Simulation summary

Q: What does optB88-vdW give for C14 TiCr$_2$ (-3% equibiaxial strain in (0001))?
A: The calculated VBM–CBM gap is 0.0 eV.